Calculated properties

amorphous oxide with a metal composition of In:Ga:Zn = 1:1:4, O atom (neighbours Ga at 1.85 Å (which has 4 O), Ga at 1.86 Å (3 O), Zn at 1.99 Å (5 O); 2.97 Å from the defect) at an O vacancy holding one H (charge 0; as H on metal; the missing O was bonded to 1 Ga and 2 Zn; nearest metals Zn at 1.7 Å, Ga at 1.8 Å, Zn at 2.1 Å, Zn at 3.1 Å and Zn at 3.2 Å) by HSE06 on r²SCAN geometries (remark: a learned potential made the glass; it may ionize in a larger cell; this form is never the stable one in HSE06) => spin-up minus spin-down s-electron count in the atomic PAW sphere 0.006 electrons, spin-up minus spin-down p occupancy of the atom's PAW sphere 0.039 electrons
InGaZnO₄ quenched into the amorphous state at 3 K ps⁻¹, In atom (neighbours O at 2.05, 2.08, 2.09, 2.26 and 2.45 Å; nearest metal Zn at 2.92 Å; 6.3 Å from the defect) at an O vacancy holding one H (charge 0; as H on metal; the missing O was bonded to 2 In and 1 Ga; nearest metals Ga at 1.7 Å, In at 2.0 Å, In at 2.4 Å, Ga at 3.3 Å and Zn at 3.4 Å) by HSE06 on r²SCAN geometries (remark: a learned potential made the glass; it may ionize in a larger cell; this form is never the stable one in HSE06) => spin-up minus spin-down s-electron count in the atomic PAW sphere 0.009 electrons, spin-up minus spin-down p occupancy of the atom's PAW sphere 0.004 electrons, local d spin magnetization in the PAW sphere 0.001 electrons